Relaxed structures from a DFT study of the reaction B(CH3)3(g) → B(CH3)2* + CH3* (dissociative adsorption; the two halves go to the two atoms of one dimer) at whichever two nearby dimer atoms give the lowest path (bare Ge and bare Ge) on clean Ge(001)-2×1

They can include metastable forms and reference structures, such as a clean host or a free molecule. Learned potentials proposed many of the starting structures, and made any amorphous part.

A slab (BC3Ge112H41), relaxed in r2SCAN+rVV10 with the first 64 atoms held:
157
Lattice="16.001 0 0 0 16.001 0 0 0 27.5" pbc="T T F"
H 2 0.829 6
H 6 0.829 6
H 10.001 0.829 6
H 14.001 0.829 6
H 2 3.171 6
H 6 3.171 6
H 10.001 3.171 6
H 14.001 3.171 6
H 2 4.829 6
H 6 4.829 6
H 10.001 4.829 6
H 14.001 4.829 6
H 2 7.171 6
H 6 7.171 6
H 10.001 7.171 6
H 14.001 7.171 6
H 2 8.83 6
H 6 8.83 6
H 10.001 8.83 6
H 14.001 8.83 6
H 2 11.172 6
H 6 11.172 6
H 10.001 11.172 6
H 14.001 11.172 6
H 2 12.83 6
H 6 12.83 6
H 10.001 12.83 6
H 14.001 12.83 6
H 2 15.172 6
H 6 15.172 6
H 10.001 15.172 6
H 14.001 15.172 6
Ge 2 2 7
Ge 6 2 7
Ge 10.001 2 7
Ge 14.001 2 7
Ge 2 6 7
Ge 6 6 7
Ge 10.001 6 7
Ge 14.001 6 7
Ge 2 10.001 7
Ge 6 10.001 7
Ge 10.001 10.001 7
Ge 14.001 10.001 7
Ge 2 14.001 7
Ge 6 14.001 7
Ge 10.001 14.001 7
Ge 14.001 14.001 7
Ge 0 2 8.414
Ge 4 2 8.414
Ge 8.001 2 8.414
Ge 12.001 2 8.414
Ge 0 6 8.414
Ge 4 6 8.414
Ge 8.001 6 8.414
Ge 12.001 6 8.414
Ge 0 10.001 8.414
Ge 4 10.001 8.414
Ge 8.001 10.001 8.414
Ge 12.001 10.001 8.414
Ge 0 14.001 8.414
Ge 4 14.001 8.414
Ge 8.001 14.001 8.414
Ge 12.001 14.001 8.414
Ge 4.064 0 9.826
Ge 7.989 0 9.825
Ge 12.066 0 9.824
Ge 15.991 0 9.829
Ge 4.012 4.001 9.825
Ge 7.94 3.999 9.821
Ge 12.013 3.999 9.823
Ge 15.935 4.001 9.824
Ge 4.062 8 9.823
Ge 7.99 8.001 9.823
Ge 12.064 8 9.822
Ge 15.983 8.001 9.824
Ge 4.012 12 9.825
Ge 7.94 12.003 9.821
Ge 12.012 12.002 9.823
Ge 15.934 12.001 9.824
Ge 10.035 0 11.145
Ge 1.964 4 11.144
Ge 9.97 3.999 11.144
Ge 2.027 8.001 11.14
Ge 10.034 8.002 11.144
Ge 1.964 12.002 11.144
Ge 9.969 12.002 11.145
Ge 2.036 0.001 11.154
Ge 6.032 0 11.331
Ge 14.032 0 11.333
Ge 5.975 3.994 11.322
Ge 13.966 3.999 11.33
Ge 6.032 8 11.323
Ge 14.027 8 11.331
Ge 5.975 12.006 11.322
Ge 13.966 12.003 11.329
Ge 2.002 2.007 12.544
Ge 10.001 2 12.536
Ge 1.994 6.005 12.531
Ge 10 6 12.529
Ge 1.992 9.997 12.531
Ge 9.998 10.002 12.532
Ge 2.001 13.996 12.542
Ge 10 14.002 12.535
Ge 6.004 2.001 12.792
Ge 14 2 12.793
Ge 6.016 5.994 12.775
Ge 13.988 5.998 12.791
Ge 6.016 10.006 12.773
Ge 13.987 10.003 12.789
Ge 6.003 14.001 12.792
Ge 14 14.001 12.795
Ge 3.92 1.873 14.136
Ge 11.913 1.874 14.132
Ge 0.085 2.13 14.134
Ge 8.089 2.131 14.131
Ge 0.073 5.857 14.124
Ge 8.094 5.869 14.118
Ge 3.928 6.092 14.093
Ge 11.903 6.134 14.133
Ge 3.927 9.915 14.09
Ge 11.904 9.87 14.133
Ge 0.071 10.143 14.124
Ge 8.091 10.129 14.121
Ge 0.085 13.867 14.136
Ge 8.088 13.869 14.131
Ge 3.918 14.132 14.134
Ge 11.911 14.131 14.131
Ge 8.985 -0.001 14.916
Ge 3.021 3.997 14.939
Ge 11.005 4.002 14.915
Ge 0.919 8 14.906
Ge 8.967 7.999 14.931
Ge 3.021 12.009 14.939
Ge 11.006 12.001 14.915
Ge 0.988 15.999 14.913
Ge 3.348 8.005 15.577
Ge 3.377 0.001 15.743
Ge 11.376 0.001 15.745
Ge 8.615 4.006 15.745
Ge 8.614 11.994 15.745
Ge 0.618 4.001 15.756
Ge 11.372 8.002 15.759
Ge 0.619 11.997 15.76
H 6.228 7.169 16.429
H 6.218 8.947 16.496
C 5.958 8.034 17.046
B 4.437 8.009 17.586
H 4.214 5.742 17.654
H 4.125 10.267 17.655
H 6.615 8.003 17.929
C 3.958 6.63 18.244
C 3.918 9.37 18.253
H 2.89 6.587 18.474
H 2.852 9.369 18.501
H 4.486 6.514 19.202
H 4.459 9.512 19.2

A slab (BC3Ge112H41), relaxed in r2SCAN+rVV10 with the first 64 atoms held:
157
Lattice="16.001 0 0 0 16.001 0 0 0 27.5" pbc="T T F"
H 2 0.829 6
H 6 0.829 6
H 10.001 0.829 6
H 14.001 0.829 6
H 2 3.171 6
H 6 3.171 6
H 10.001 3.171 6
H 14.001 3.171 6
H 2 4.829 6
H 6 4.829 6
H 10.001 4.829 6
H 14.001 4.829 6
H 2 7.171 6
H 6 7.171 6
H 10.001 7.171 6
H 14.001 7.171 6
H 2 8.83 6
H 6 8.83 6
H 10.001 8.83 6
H 14.001 8.83 6
H 2 11.172 6
H 6 11.172 6
H 10.001 11.172 6
H 14.001 11.172 6
H 2 12.83 6
H 6 12.83 6
H 10.001 12.83 6
H 14.001 12.83 6
H 2 15.172 6
H 6 15.172 6
H 10.001 15.172 6
H 14.001 15.172 6
Ge 2 2 7
Ge 6 2 7
Ge 10.001 2 7
Ge 14.001 2 7
Ge 2 6 7
Ge 6 6 7
Ge 10.001 6 7
Ge 14.001 6 7
Ge 2 10.001 7
Ge 6 10.001 7
Ge 10.001 10.001 7
Ge 14.001 10.001 7
Ge 2 14.001 7
Ge 6 14.001 7
Ge 10.001 14.001 7
Ge 14.001 14.001 7
Ge 0 2 8.414
Ge 4 2 8.414
Ge 8.001 2 8.414
Ge 12.001 2 8.414
Ge 0 6 8.414
Ge 4 6 8.414
Ge 8.001 6 8.414
Ge 12.001 6 8.414
Ge 0 10.001 8.414
Ge 4 10.001 8.414
Ge 8.001 10.001 8.414
Ge 12.001 10.001 8.414
Ge 0 14.001 8.414
Ge 4 14.001 8.414
Ge 8.001 14.001 8.414
Ge 12.001 14.001 8.414
Ge 4.064 -0.001 9.823
Ge 7.988 0 9.824
Ge 12.066 -0.001 9.822
Ge 15.989 0 9.824
Ge 4.013 4 9.826
Ge 7.936 4.002 9.826
Ge 12.01 4.001 9.825
Ge 15.937 4.001 9.824
Ge 4.064 7.999 9.825
Ge 7.987 8 9.825
Ge 12.063 7.999 9.824
Ge 15.988 8.001 9.825
Ge 4.013 12 9.825
Ge 7.937 12.001 9.825
Ge 12.014 12.002 9.822
Ge 15.937 12.001 9.823
Ge 2.034 0.003 11.145
Ge 10.035 0.001 11.14
Ge 1.967 4 11.145
Ge 9.966 4.005 11.15
Ge 2.032 8.002 11.145
Ge 10.032 8.001 11.144
Ge 1.967 12 11.144
Ge 9.97 12.004 11.143
Ge 14.033 -0.001 11.329
Ge 5.969 4.001 11.334
Ge 13.968 4 11.328
Ge 6.031 7.998 11.333
Ge 14.03 8 11.328
Ge 5.97 11.997 11.332
Ge 13.969 12.003 11.326
Ge 6.03 15.998 11.328
Ge 2.002 2.002 12.537
Ge 10.006 1.999 12.53
Ge 1.997 6.002 12.533
Ge 9.996 6.007 12.544
Ge 1.999 10.001 12.537
Ge 9.997 10.004 12.526
Ge 2.001 14.001 12.53
Ge 10.002 14.004 12.533
Ge 5.999 1.996 12.787
Ge 14.003 1.999 12.788
Ge 5.998 6.001 12.803
Ge 13.995 5.999 12.788
Ge 6 9.996 12.794
Ge 13.993 10.004 12.783
Ge 6 13.998 12.791
Ge 14.001 14 12.791
Ge 3.916 1.875 14.132
Ge 11.918 1.87 14.125
Ge 0.087 2.128 14.13
Ge 8.09 2.107 14.115
Ge 0.08 5.865 14.123
Ge 8.087 5.855 14.145
Ge 3.904 6.136 14.132
Ge 11.913 6.139 14.133
Ge 3.912 9.875 14.134
Ge 11.908 9.868 14.12
Ge 0.076 10.135 14.121
Ge 8.097 10.107 14.117
Ge 0.089 13.871 14.125
Ge 8.087 13.856 14.129
Ge 3.912 14.132 14.127
Ge 11.914 14.13 14.129
Ge 0.988 -0.001 14.913
Ge 3.016 4.004 14.922
Ge 11.02 4.001 14.903
Ge 0.962 8.002 14.897
Ge 3.013 12.005 14.915
Ge 11.013 11.997 14.907
Ge 8.988 15.983 14.913
Ge 8.98 7.985 14.952
Ge 3.377 0.001 15.74
Ge 11.38 0.001 15.742
Ge 0.623 4 15.742
Ge 8.635 3.966 15.727
Ge 3.34 8.006 15.737
Ge 0.622 12.002 15.737
Ge 8.623 11.979 15.733
Ge 11.39 8.008 15.754
H 5.982 5.935 16.56
H 6.106 8.827 16.8
H 7.717 9.331 17.394
C 6.109 6.071 17.644
C 6.864 8.67 17.573
B 7.211 7.167 17.869
H 5.127 6.401 17.997
H 6.339 5.091 18.067
H 8.983 5.833 18.093
C 8.592 6.774 18.494
H 9.371 7.537 18.455
H 6.406 9.035 18.507
H 8.398 6.557 19.555

A slab (BC3Ge112H41), relaxed in r2SCAN+rVV10 with the first 64 atoms held:
157
Lattice="16.001 0 0 0 16.001 0 0 0 27.5" pbc="T T F"
H 2 0.829 6
H 6 0.829 6
H 10.001 0.829 6
H 14.001 0.829 6
H 2 3.171 6
H 6 3.171 6
H 10.001 3.171 6
H 14.001 3.171 6
H 2 4.829 6
H 6 4.829 6
H 10.001 4.829 6
H 14.001 4.829 6
H 2 7.171 6
H 6 7.171 6
H 10.001 7.171 6
H 14.001 7.171 6
H 2 8.83 6
H 6 8.83 6
H 10.001 8.83 6
H 14.001 8.83 6
H 2 11.172 6
H 6 11.172 6
H 10.001 11.172 6
H 14.001 11.172 6
H 2 12.83 6
H 6 12.83 6
H 10.001 12.83 6
H 14.001 12.83 6
H 2 15.172 6
H 6 15.172 6
H 10.001 15.172 6
H 14.001 15.172 6
Ge 2 2 7
Ge 6 2 7
Ge 10.001 2 7
Ge 14.001 2 7
Ge 2 6 7
Ge 6 6 7
Ge 10.001 6 7
Ge 14.001 6 7
Ge 2 10.001 7
Ge 6 10.001 7
Ge 10.001 10.001 7
Ge 14.001 10.001 7
Ge 2 14.001 7
Ge 6 14.001 7
Ge 10.001 14.001 7
Ge 14.001 14.001 7
Ge 0 2 8.414
Ge 4 2 8.414
Ge 8.001 2 8.414
Ge 12.001 2 8.414
Ge 0 6 8.414
Ge 4 6 8.414
Ge 8.001 6 8.414
Ge 12.001 6 8.414
Ge 0 10.001 8.414
Ge 4 10.001 8.414
Ge 8.001 10.001 8.414
Ge 12.001 10.001 8.414
Ge 0 14.001 8.414
Ge 4 14.001 8.414
Ge 8.001 14.001 8.414
Ge 12.001 14.001 8.414
Ge 4.065 -0.001 9.824
Ge 7.989 0 9.825
Ge 12.066 0 9.824
Ge 15.99 0 9.826
Ge 4.012 4 9.825
Ge 7.937 4.001 9.824
Ge 12.012 4 9.825
Ge 15.935 4.001 9.825
Ge 4.063 8 9.823
Ge 7.988 8.001 9.823
Ge 12.064 8 9.822
Ge 15.985 7.999 9.823
Ge 4.013 12.001 9.824
Ge 7.938 12.001 9.823
Ge 12.016 12.003 9.822
Ge 15.936 12.001 9.823
Ge 10.034 0.003 11.146
Ge 1.966 3.998 11.145
Ge 9.968 4.003 11.146
Ge 2.029 7.995 11.139
Ge 10.034 8.004 11.142
Ge 1.966 11.998 11.142
Ge 9.973 12.007 11.139
Ge 2.035 15.997 11.147
Ge 6.033 -0.001 11.331
Ge 14.033 0 11.331
Ge 5.969 4 11.329
Ge 13.967 4.001 11.331
Ge 6.03 8 11.327
Ge 14.03 8 11.329
Ge 5.97 12.001 11.327
Ge 13.969 12.001 11.33
Ge 2 1.998 12.536
Ge 10 2.003 12.536
Ge 1.998 5.999 12.533
Ge 9.996 6.005 12.533
Ge 1.995 9.994 12.524
Ge 10.002 10.009 12.522
Ge 2.003 13.995 12.537
Ge 10.001 14.003 12.534
Ge 6.001 2 12.79
Ge 13.999 2 12.791
Ge 5.999 6.001 12.789
Ge 13.992 6.002 12.794
Ge 6.001 10 12.784
Ge 13.996 10 12.789
Ge 6.003 13.999 12.792
Ge 14.004 14.001 12.793
Ge 3.915 1.87 14.129
Ge 11.913 1.874 14.131
Ge 0.086 2.127 14.13
Ge 8.086 2.128 14.131
Ge 0.082 5.867 14.126
Ge 8.087 5.869 14.121
Ge 3.913 6.128 14.128
Ge 11.904 6.137 14.134
Ge 3.906 9.871 14.106
Ge 11.908 9.867 14.127
Ge 0.084 10.133 14.124
Ge 8.097 10.13 14.101
Ge 0.09 13.867 14.132
Ge 8.088 13.866 14.131
Ge 3.918 14.129 14.132
Ge 11.916 14.133 14.128
Ge 3.014 3.998 14.915
Ge 11.008 4.004 14.915
Ge 0.972 8 14.908
Ge 8.968 8.001 14.929
Ge 3.023 11.997 14.92
Ge 11.016 12.001 14.906
Ge 0.988 15.998 14.915
Ge 8.986 15.998 14.916
Ge 3.379 -0.001 15.742
Ge 11.377 0.001 15.742
Ge 0.623 3.999 15.742
Ge 8.618 4.004 15.741
Ge 3.363 8.01 15.72
Ge 0.626 11.995 15.748
Ge 8.628 11.986 15.733
Ge 11.373 8.006 15.761
H 6.533 8.1 16.421
H 5.665 10.847 16.631
H 7.669 9.04 17.376
C 6.807 8.364 17.454
C 5.257 10.584 17.612
H 4.191 10.831 17.646
H 7.107 7.446 17.962
B 5.57 9.118 18.082
H 5.744 11.258 18.332
H 4.676 7.385 19.169
C 4.781 8.468 19.267
H 3.803 8.908 19.467
H 5.394 8.617 20.168

A slab (BC3Ge112H41), relaxed in r2SCAN+rVV10 with the first 64 atoms held:
157
Lattice="16.001 0 0 0 16.001 0 0 0 27.5" pbc="T T F"
H 2 0.829 6
H 6 0.829 6
H 10.001 0.829 6
H 14.001 0.829 6
H 2 3.171 6
H 6 3.171 6
H 10.001 3.171 6
H 14.001 3.171 6
H 2 4.829 6
H 6 4.829 6
H 10.001 4.829 6
H 14.001 4.829 6
H 2 7.171 6
H 6 7.171 6
H 10.001 7.171 6
H 14.001 7.171 6
H 2 8.83 6
H 6 8.83 6
H 10.001 8.83 6
H 14.001 8.83 6
H 2 11.172 6
H 6 11.172 6
H 10.001 11.172 6
H 14.001 11.172 6
H 2 12.83 6
H 6 12.83 6
H 10.001 12.83 6
H 14.001 12.83 6
H 2 15.172 6
H 6 15.172 6
H 10.001 15.172 6
H 14.001 15.172 6
Ge 2 2 7
Ge 6 2 7
Ge 10.001 2 7
Ge 14.001 2 7
Ge 2 6 7
Ge 6 6 7
Ge 10.001 6 7
Ge 14.001 6 7
Ge 2 10.001 7
Ge 6 10.001 7
Ge 10.001 10.001 7
Ge 14.001 10.001 7
Ge 2 14.001 7
Ge 6 14.001 7
Ge 10.001 14.001 7
Ge 14.001 14.001 7
Ge 0 2 8.414
Ge 4 2 8.414
Ge 8.001 2 8.414
Ge 12.001 2 8.414
Ge 0 6 8.414
Ge 4 6 8.414
Ge 8.001 6 8.414
Ge 12.001 6 8.414
Ge 0 10.001 8.414
Ge 4 10.001 8.414
Ge 8.001 10.001 8.414
Ge 12.001 10.001 8.414
Ge 0 14.001 8.414
Ge 4 14.001 8.414
Ge 8.001 14.001 8.414
Ge 12.001 14.001 8.414
Ge 4.064 0 9.823
Ge 7.989 0 9.826
Ge 12.063 -0.001 9.823
Ge 15.986 0 9.827
Ge 4.02 4.002 9.828
Ge 7.941 4 9.825
Ge 12.011 3.997 9.821
Ge 15.941 3.999 9.821
Ge 4.067 8 9.826
Ge 7.98 8 9.822
Ge 12.051 8 9.819
Ge 15.989 8.001 9.826
Ge 4.018 12 9.826
Ge 7.94 12.002 9.824
Ge 12.012 12.004 9.819
Ge 15.94 12.002 9.822
Ge 2.033 0.001 11.143
Ge 10.035 0 11.149
Ge 1.969 4 11.142
Ge 9.973 4.005 11.148
Ge 2.035 8.002 11.146
Ge 10.023 8.001 11.141
Ge 1.969 12 11.143
Ge 9.974 11.997 11.143
Ge 6.029 0 11.33
Ge 14.027 -0.001 11.333
Ge 5.977 4.012 11.339
Ge 13.969 3.992 11.318
Ge 6.029 8.001 11.339
Ge 14.019 8 11.317
Ge 5.973 11.993 11.335
Ge 13.968 12.007 11.32
Ge 1.997 2.001 12.533
Ge 9.994 2.001 12.536
Ge 1.998 5.999 12.533
Ge 9.96 6.002 12.518
Ge 1.999 10.003 12.539
Ge 9.954 10.003 12.511
Ge 1.997 14 12.531
Ge 9.993 13.998 12.534
Ge 5.994 2.002 12.786
Ge 13.995 2.001 12.793
Ge 6.025 6.005 12.815
Ge 14.004 5.995 12.769
Ge 6.02 10.001 12.805
Ge 14.001 10.003 12.77
Ge 5.996 13.999 12.789
Ge 13.995 13.998 12.794
Ge 3.911 1.871 14.128
Ge 11.908 1.856 14.135
Ge 0.083 2.126 14.127
Ge 8.077 2.127 14.127
Ge 0.078 5.861 14.124
Ge 8.129 5.941 14.139
Ge 11.896 6.034 14.069
Ge 3.917 6.129 14.124
Ge 3.92 9.87 14.129
Ge 11.889 9.961 14.065
Ge 0.076 10.133 14.126
Ge 8.119 10.06 14.122
Ge 0.084 13.868 14.127
Ge 8.079 13.872 14.13
Ge 3.909 14.128 14.127
Ge 11.906 14.141 14.133
Ge 8.978 0 14.919
Ge 3.013 4.002 14.915
Ge 10.954 3.955 14.927
Ge 0.964 7.997 14.901
Ge 3.014 11.996 14.917
Ge 10.952 12.042 14.923
Ge 0.983 15.998 14.913
Ge 8.663 8.019 15.384
Ge 11.169 7.996 15.366
Ge 3.373 -0.001 15.74
Ge 0.619 3.995 15.742
Ge 8.575 4.015 15.719
Ge 3.345 7.997 15.725
Ge 0.618 11.999 15.742
Ge 8.577 11.974 15.713
Ge 11.371 15.999 15.749
H 13.09 8.046 17.039
C 12.006 8.013 17.149
H 6.654 9.775 17.175
B 7.959 7.952 17.335
H 5.843 8.242 17.365
H 11.726 7.114 17.697
C 6.722 8.819 17.699
H 11.674 8.893 17.7
H 9.24 6.195 17.958
C 8.652 7.017 18.369
H 6.59 8.978 18.773
H 9.353 7.659 18.926
H 7.955 6.625 19.116

A slab (BC3Ge112H41), relaxed in r2SCAN+rVV10 with the first 64 atoms held:
157
Lattice="16.001 0 0 0 16.001 0 0 0 27.5" pbc="T T F"
H 2 0.829 6
H 6 0.829 6
H 10.001 0.829 6
H 14.001 0.829 6
H 2 3.171 6
H 6 3.171 6
H 10.001 3.171 6
H 14.001 3.171 6
H 2 4.829 6
H 6 4.829 6
H 10.001 4.829 6
H 14.001 4.829 6
H 2 7.171 6
H 6 7.171 6
H 10.001 7.171 6
H 14.001 7.171 6
H 2 8.83 6
H 6 8.83 6
H 10.001 8.83 6
H 14.001 8.83 6
H 2 11.172 6
H 6 11.172 6
H 10.001 11.172 6
H 14.001 11.172 6
H 2 12.83 6
H 6 12.83 6
H 10.001 12.83 6
H 14.001 12.83 6
H 2 15.172 6
H 6 15.172 6
H 10.001 15.172 6
H 14.001 15.172 6
Ge 2 2 7
Ge 6 2 7
Ge 10.001 2 7
Ge 14.001 2 7
Ge 2 6 7
Ge 6 6 7
Ge 10.001 6 7
Ge 14.001 6 7
Ge 2 10.001 7
Ge 6 10.001 7
Ge 10.001 10.001 7
Ge 14.001 10.001 7
Ge 2 14.001 7
Ge 6 14.001 7
Ge 10.001 14.001 7
Ge 14.001 14.001 7
Ge 0 2 8.414
Ge 4 2 8.414
Ge 8.001 2 8.414
Ge 12.001 2 8.414
Ge 0 6 8.414
Ge 4 6 8.414
Ge 8.001 6 8.414
Ge 12.001 6 8.414
Ge 0 10.001 8.414
Ge 4 10.001 8.414
Ge 8.001 10.001 8.414
Ge 12.001 10.001 8.414
Ge 0 14.001 8.414
Ge 4 14.001 8.414
Ge 8.001 14.001 8.414
Ge 12.001 14.001 8.414
Ge 4.064 0 9.823
Ge 7.989 0 9.825
Ge 12.063 0 9.823
Ge 15.986 0 9.827
Ge 4.02 4.001 9.827
Ge 7.942 4 9.826
Ge 12.012 3.997 9.821
Ge 15.941 3.999 9.821
Ge 4.067 8 9.826
Ge 7.98 8 9.822
Ge 12.051 8 9.819
Ge 15.989 8.001 9.826
Ge 4.018 12 9.826
Ge 7.94 12.002 9.824
Ge 12.013 12.004 9.819
Ge 15.94 12.001 9.823
Ge 2.033 -0.001 11.144
Ge 10.035 0 11.148
Ge 1.97 4 11.142
Ge 9.975 4.005 11.148
Ge 2.034 8.002 11.146
Ge 10.023 8.001 11.14
Ge 1.97 11.999 11.144
Ge 9.976 11.998 11.142
Ge 6.03 0 11.329
Ge 14.027 -0.001 11.332
Ge 5.977 4.011 11.338
Ge 13.97 3.993 11.32
Ge 6.028 8.001 11.338
Ge 14.02 8.001 11.318
Ge 5.973 11.993 11.334
Ge 13.969 12.006 11.321
Ge 1.999 2 12.532
Ge 9.996 2.002 12.536
Ge 1.997 5.999 12.533
Ge 9.962 6.002 12.519
Ge 1.998 10.001 12.539
Ge 9.955 10.004 12.509
Ge 1.998 14 12.532
Ge 9.994 13.998 12.532
Ge 5.995 2.002 12.786
Ge 13.996 2.001 12.793
Ge 6.023 6.004 12.812
Ge 14.006 5.997 12.772
Ge 6.019 10.001 12.804
Ge 14.001 10.002 12.774
Ge 5.996 13.999 12.788
Ge 13.996 13.998 12.795
Ge 3.911 1.871 14.127
Ge 11.909 1.859 14.136
Ge 0.085 2.123 14.125
Ge 8.078 2.13 14.127
Ge 0.081 5.861 14.127
Ge 8.127 5.939 14.135
Ge 11.898 6.04 14.073
Ge 3.916 6.13 14.124
Ge 3.919 9.867 14.129
Ge 11.887 9.962 14.067
Ge 0.078 10.129 14.129
Ge 8.12 10.061 14.116
Ge 0.085 13.866 14.128
Ge 8.081 13.875 14.128
Ge 3.91 14.126 14.128
Ge 11.906 14.142 14.133
Ge 8.979 0.003 14.919
Ge 3.014 4.002 14.913
Ge 10.956 3.959 14.927
Ge 0.973 7.995 14.908
Ge 3.015 11.994 14.917
Ge 10.951 12.044 14.922
Ge 0.985 15.995 14.913
Ge 8.653 8.017 15.38
Ge 11.161 8 15.371
Ge 11.371 0 15.748
Ge 0.621 3.991 15.739
Ge 8.577 4.018 15.717
Ge 3.357 7.996 15.736
Ge 0.62 11.997 15.743
Ge 8.575 11.975 15.706
Ge 3.374 15.999 15.739
H 6.189 9.407 16.83
H 13.066 8.183 17.054
C 11.992 8.028 17.157
B 7.892 8.004 17.312
H 11.813 7.082 17.667
H 11.566 8.842 17.743
C 6.789 9.041 17.666
H 7.335 9.922 18.041
H 7.769 6.074 18.198
H 9.428 6.606 18.202
C 8.406 6.96 18.344
H 6.13 8.72 18.479
H 8.263 7.269 19.383

A slab (BC3Ge112H41), relaxed in r2SCAN+rVV10 with the first 64 atoms held:
157
Lattice="16.001 0 0 0 16.001 0 0 0 27.5" pbc="T T F"
H 2 0.829 6
H 6 0.829 6
H 10.001 0.829 6
H 14.001 0.829 6
H 2 3.171 6
H 6 3.171 6
H 10.001 3.171 6
H 14.001 3.171 6
H 2 4.829 6
H 6 4.829 6
H 10.001 4.829 6
H 14.001 4.829 6
H 2 7.171 6
H 6 7.171 6
H 10.001 7.171 6
H 14.001 7.171 6
H 2 8.83 6
H 6 8.83 6
H 10.001 8.83 6
H 14.001 8.83 6
H 2 11.172 6
H 6 11.172 6
H 10.001 11.172 6
H 14.001 11.172 6
H 2 12.83 6
H 6 12.83 6
H 10.001 12.83 6
H 14.001 12.83 6
H 2 15.172 6
H 6 15.172 6
H 10.001 15.172 6
H 14.001 15.172 6
Ge 2 2 7
Ge 6 2 7
Ge 10.001 2 7
Ge 14.001 2 7
Ge 2 6 7
Ge 6 6 7
Ge 10.001 6 7
Ge 14.001 6 7
Ge 2 10.001 7
Ge 6 10.001 7
Ge 10.001 10.001 7
Ge 14.001 10.001 7
Ge 2 14.001 7
Ge 6 14.001 7
Ge 10.001 14.001 7
Ge 14.001 14.001 7
Ge 0 2 8.414
Ge 4 2 8.414
Ge 8.001 2 8.414
Ge 12.001 2 8.414
Ge 0 6 8.414
Ge 4 6 8.414
Ge 8.001 6 8.414
Ge 12.001 6 8.414
Ge 0 10.001 8.414
Ge 4 10.001 8.414
Ge 8.001 10.001 8.414
Ge 12.001 10.001 8.414
Ge 0 14.001 8.414
Ge 4 14.001 8.414
Ge 8.001 14.001 8.414
Ge 12.001 14.001 8.414
Ge 4.066 0 9.824
Ge 7.991 0 9.827
Ge 12.062 0 9.825
Ge 15.987 0 9.827
Ge 4.018 4.001 9.827
Ge 7.94 3.999 9.823
Ge 12.013 3.997 9.82
Ge 15.94 4 9.822
Ge 4.067 8 9.826
Ge 7.98 8.001 9.821
Ge 12.051 8 9.82
Ge 15.989 8.001 9.825
Ge 4.019 12 9.827
Ge 7.94 12.003 9.823
Ge 12.014 12.004 9.82
Ge 15.941 12.002 9.822
Ge 2.033 0.001 11.144
Ge 1.969 4.001 11.143
Ge 9.974 4 11.14
Ge 2.034 8.002 11.145
Ge 10.021 8.001 11.14
Ge 1.969 12.001 11.143
Ge 9.974 11.998 11.14
Ge 10.035 0 11.154
Ge 6.032 0 11.332
Ge 14.027 0 11.333
Ge 5.975 4.007 11.335
Ge 13.97 3.996 11.322
Ge 6.03 8.001 11.338
Ge 14.022 8.001 11.317
Ge 5.975 11.994 11.335
Ge 13.971 12.007 11.321
Ge 1.998 2.001 12.534
Ge 9.995 2.005 12.54
Ge 2 6 12.535
Ge 9.955 5.995 12.505
Ge 2 10.002 12.536
Ge 9.956 10.006 12.508
Ge 1.998 14 12.532
Ge 9.995 13.995 12.536
Ge 5.998 2.003 12.79
Ge 13.996 2.002 12.793
Ge 6.022 6 12.806
Ge 14.005 6 12.774
Ge 6.023 10.001 12.805
Ge 14.005 10.003 12.772
Ge 5.999 13.998 12.792
Ge 13.997 14 12.794
Ge 3.911 1.874 14.128
Ge 11.911 1.864 14.138
Ge 0.084 2.127 14.127
Ge 8.08 2.131 14.136
Ge 0.082 5.868 14.129
Ge 8.125 5.922 14.122
Ge 11.888 6.045 14.056
Ge 3.919 6.131 14.125
Ge 3.921 9.873 14.125
Ge 11.891 9.957 14.058
Ge 0.082 10.13 14.129
Ge 8.125 10.076 14.124
Ge 0.085 13.87 14.127
Ge 8.083 13.868 14.135
Ge 3.911 14.129 14.128
Ge 11.909 14.14 14.136
Ge 8.982 0 14.919
Ge 3.014 4.005 14.916
Ge 10.963 3.966 14.931
Ge 0.982 7.999 14.913
Ge 3.014 11.998 14.916
Ge 10.964 12.037 14.929
Ge 0.985 15.999 14.914
Ge 8.689 7.998 15.322
Ge 11.211 8.002 15.382
Ge 3.375 0.001 15.74
Ge 11.373 0.001 15.747
Ge 0.62 3.997 15.741
Ge 8.581 4.023 15.727
Ge 3.371 8.002 15.734
Ge 0.62 12.001 15.742
Ge 8.584 11.977 15.728
H 6.931 7.984 17.161
C 8.022 7.994 17.177
B 11.948 7.977 17.317
H 13.343 9.596 17.552
H 11.441 5.815 17.667
H 13.131 6.24 17.716
H 8.378 7.106 17.699
H 8.362 8.889 17.699
H 11.709 10.17 17.682
C 12.129 6.594 18.006
C 12.356 9.333 17.962
H 12.458 9.304 19.05
H 12.121 6.637 19.098
